With rSCAN, we obtain for In2Se in Fmm2 a computed bandgap energy of 0.00 eV.

Calculations on hexagonal Al3 B5 N8 in #187 (at 6 GPa) with r²SCAN+D3(BJ) (remark: doubtful: the cells may differ in a second way, such as a distortion that only some of them made, so their differences needn't come from the stated change) yield a computed bandgap energy of 0.00 eV.

Calculations on tetragonal Cr1 Ra1 S2 in #129 (+1.5% biaxial strain in the (001) plane) with TASK yield a computed bandgap energy of 0.00 eV.

Calculations on rhombohedral Bi1 La1 O6 Zn2 in #148 with GW (G0W0@r²SCAN) yield a computed bandgap energy of 3.71 eV.

Calculations on W5Rh in P4/mmm with LDA (VWN) yield a computed bandgap energy of 0.00 eV.

With rMS-RPBEl, we obtain for trigonal Cd2 Hg2 S1 Te3 in #156 (+1% biaxial strain in the (0001) plane, other dimensions held) a computed bandgap energy of 0.00 eV.

With GGA-PBEsol, we obtain for trigonal C1 Hf1 O8 Si2 in #143 a computed bandgap energy of 4.84 eV.

Calculations on rhombohedral Al1 Pt1 Sr2 in #160 (+1.2% biaxial strain in the (0001) plane) with r²SCAN yield a computed bandgap energy of 0.00 eV.

Calculations on γ-MnS in P63mc (at 1.5 GPa) with HSE (remark: not the ground state; doubtful) yield a computed bandgap energy of 1.70 eV.

With AM05, we obtain for trigonal Al6 Cu2 Ni1 Pt1 in #156 (-0.5% biaxial strain in the (0001) plane) a computed bandgap energy of 0.00 eV.

With HSE, we obtain for orthorhombic Ag1 Ca1 Si2 Zn1 in #22 (F222 order) a computed bandgap energy of 0.00 eV.

Calculations on hexagonal Na2CO3 (sodium carbonate) in #194 with HSE yield a computed bandgap energy of 4.99 eV.